With DFT-r2SCAN, we obtain for ZnIn9Bi2 [No. 123] an electrons per atom (filled shells, Zn 3d) of 10, a band centre from the Fermi level (filled shells, Zn 3d) of -7.47 eV, an electrons per atom (filled shells, In 5s) of 1.3, a band centre from the Fermi level (filled shells, In 5s) of -4.72 eV, an electrons per atom (filled shells, In 5p) of 1.8 and a band centre from the Fermi level (filled shells, In 5p) of -3.52 eV.

With DFT-r2SCAN, we obtain for NiPtSb4 [No. 10] an electrons per atom (filled shells, Ni 3d) of 8.9, a band centre from the Fermi level (filled shells, Ni 3d) of -2.59 eV, an electrons per atom (filled shells, Pt 5d) of 9.0, a band centre from the Fermi level (filled shells, Pt 5d) of -4.24 eV, an electrons per atom (filled shells, Sb 5s) of 1.7 and a band centre from the Fermi level (filled shells, Sb 5s) of -9.61 eV.

Calculations on Ba2CoO4 [No. 14] with r2SCAN+U yield an electrons per atom (filled shells, Ba 5p) of 5.9, a band centre from the valence band top (filled shells, Ba 5p) of -10.79 eV, an electrons per atom (filled shells, Co 3d) of 6.7, a band centre from the valence band top (filled shells, Co 3d) of -4.90 eV, an electrons per atom (filled shells, O 2p) of 5.2 and a band centre from the valence band top (filled shells, O 2p) of -1.82 eV.

With r2SCAN+rVV10, we obtain for BaAg3S3 [No. 176] an electrons per atom (filled shells, Ag 4d) of 9.7, a band centre from the Fermi level (filled shells, Ag 4d) of -3.53 eV, an electrons per atom (filled shells, Ba 5p) of 6.0, a band centre from the Fermi level (filled shells, Ba 5p) of -12.46 eV, an electrons per atom (filled shells, S 3p) of 5.1 and a band centre from the Fermi level (filled shells, S 3p) of -2.51 eV.

Calculations on Sr3Pd2Ga2 [No. 57] with DFT-r2SCAN yield an electrons per atom (filled shells, Pd 4d) of 9.5, a band centre from the Fermi level (filled shells, Pd 4d) of -3.05 eV, an electrons per atom (filled shells, Ga 4s) of 1.5, a band centre from the Fermi level (filled shells, Ga 4s) of -6.08 eV, an electrons per atom (filled shells, Ga 4p) of 2.8 and a band centre from the Fermi level (filled shells, Ga 4p) of -1.63 eV.

With DFT-r2SCAN, we obtain for Y3RhZn2 [No. 65] an electrons per atom (filled shells, Y 4d) of 2.3, a band centre from the Fermi level (filled shells, Y 4d) of -1.94 eV, an electrons per atom (filled shells, Rh 4d) of 8.4, a band centre from the Fermi level (filled shells, Rh 4d) of -2.41 eV, an electrons per atom (filled shells, Zn 3d) of 9.9 and a band centre from the Fermi level (filled shells, Zn 3d) of -7.27 eV.

Calculations on Y2Zn2Ge3 [No. 63] with DFT-r2SCAN yield an electrons per atom (filled shells, Y 4d) of 2.2, a band centre from the Fermi level (filled shells, Y 4d) of -2.92 eV, an electrons per atom (filled shells, Zn 3d) of 9.9, a band centre from the Fermi level (filled shells, Zn 3d) of -8.25 eV, an electrons per atom (filled shells, Ge 4s) of 1.5 and a band centre from the Fermi level (filled shells, Ge 4s) of -9.15 eV.

With r2SCAN+rVV10, we obtain for La5Se5S2 [C2/m] an electrons per atom (filled shells, La 5d) of 1.8, an electrons per atom (filled shells, La 4f) of 0.2, a band centre from the Fermi level (filled shells, La 4f) of -3.19 eV, an electrons per atom (filled shells, Se 4p) of 4.6, a band centre from the Fermi level (filled shells, Se 4p) of -3.74 eV and an electrons per atom (filled shells, S 3p) of 4.6.